compound, system, method, remark, "hydrogen binding energy with respect to interstitial H 5.3 Å into amorphous In3GaZn2O8 (positive = bound), Fermi level at the valence-band maximum of amorphous In3GaZn2O8 [eV]", "binding energy (positive if bound) relative to interstitial H 5.3 Å into the amorphous In3GaZn2O8, Fermi level at mid-gap of amorphous In3GaZn2O8 [eV]", "Eb (positive if bound) vs. interstitial H 5.3 Å into amorphous In3GaZn2O8, EF at the conduction band minimum of amorphous In3GaZn2O8 [eV]"
Sn_In + H near the interface of amorphous Al2O3 on amorphous In3GaZn2O8, distance from interface 1 into the amorphous Al2O3: 0.0 Å, DFT-r2SCAN, one site in one model; not checked against measurements, -0.64, -0.64, -0.64